DFT results

At the PET-OMat-S (machine-learned potential) level, HfRuWN3 in #107 (remark: without LO-TO splitting) shows a maximum zone-center phonon frequency (no LO-TO splitting) of 747 cm^-1.